Within DFT-LDA, the (100) surface plane of TlSe-type In0.5Ga0.5Te (8.3 Å film) is found to have an electron affinity of 4.9 eV.
The (010) surface plane of monoclinic ordered Cd0.8Hg0.2S0.8Te0.2 [Cm] (6.3 Å film) was studied in DFT-LDA, where its electron affinity equals 4.2 eV.
Within BEEF-vdW, the (100) surface plane of tetragonal Sr2Ca2Bi2S [I4/mmm] (10.3 Å film) is found to have an electron affinity of 2.9 eV.
The (11-20) surface of MgZrO3 [R-3] (10.7 Å film) was studied in r2SCAN+SOC, where its electron affinity equals 2.6 eV.
Within optB88-vdW, a sheet of LiInI4O12 [P-1] (1 layer) is found to have an electron affinity of 4.0 eV.
The (110) surface plane of orthorhombic strontium carbonate [Ama2] (5.4 Å film) was studied in r2SCAN meta-GGA, where its electron affinity equals 1.7 eV.
Within r2SCAN+SOC, the (11-20) surface plane of rhombohedral SrCaNF [R3m] (5.4 Å film) is found to have an electron affinity of 2.0 eV.
The (11-20) surface plane of rhombohedral LiAuH2 [R-3m] (11.0 Å film) was studied in HSE06 hybrid DFT, where its electron affinity equals 3.6 eV.
Within DFT-LDA, an atomically thin sheet of tetragonal vanadyl phosphate [P4/nmm] (1 layer) is found to have an electron affinity of 6.2 eV.
The (100) surface plane of monoclinic K2HgSeTe [P21/m] (15.9 Å film) was studied in r2SCAN+D3(BJ)-ATM, where its electron affinity equals 2.7 eV.
Within r2SCAN+D3(BJ)+SOC, the (101) surface plane of tetragonal Cs2SCl4Br2 [I4/mmm] (11.9 Å film) is found to have an electron affinity of 4.1 eV.
Within vdW-DF-cx, the (010) surface plane of monoclinic Ag4SiSe4 [Cm] (8.8 Å film) is found to have an electron affinity of 5.2 eV.
The (0001) surface plane of hexagonal CsMo3S3 [P63/m] (4.4 Å film) was studied in DFT-LDA, where its electron affinity equals 3.8 eV.
The (11-20) surface plane of trigonal Na2SrO2 [P-3m1] (9.4 Å film) was studied in DFT-LDA, where its electron affinity equals 1.6 eV.
An atomically thin sheet of orthorhombic Pd2S3 [Pmmn] (1 layer) was studied in r2SCAN meta-GGA, where its electron affinity equals 4.6 eV.
The (100) surface plane of monoclinic Pb4SnSe5 [C2/m] (12.4 Å film) was studied in HISS+SOC, where its electron affinity equals 4.0 eV.
The (110) surface of Ag2CdGeSe2Te2 [Fmm2] (15.3 Å film) was studied in r2SCAN meta-GGA, where its electron affinity equals 4.3 eV.
The (010) surface of AgCuSnTe3 [P21/m] (4.3 Å film) was studied in HSE06 hybrid DFT (remark: doubtful: this k-mesh is coarse for a metal), where its electron affinity equals 4.4 eV.
The (11-20) surface plane of rhombohedral ordered Mg0.8Cd0.2Te [R3m] (6.8 Å film) was studied in r2SCAN meta-GGA, where its electron affinity equals 3.2 eV.
The (11-20) surface plane of trigonal Cs2NaFeH6 [P-3m1] (9.2 Å film) was studied in HSE06 hybrid DFT, where its electron affinity equals 1.6 eV.
A slab model of the (110) surface of Cs2In2As2S (about 12 Å thick (on the ordered crystal's own axes), with K for the outermost Cs) was studied in r2SCAN meta-GGA, where its electron affinity equals 2.5 eV.
The (001) surface of CaYAgS3 [P21/m] (8.8 Å film) was studied in HSEsol, where its electron affinity equals 3.5 eV.
Within TASK, the (001) surface plane of cubic barium hexafluorostannate [Fm-3m] (9.1 Å film) is found to have an electron affinity of 1.4 eV.
Within DFT (PBEsol), N substituting for O in a sheet of H2P2ZrO6 (1 in 18) (remark: doubtful) is found to have an electron affinity of 5.4 eV.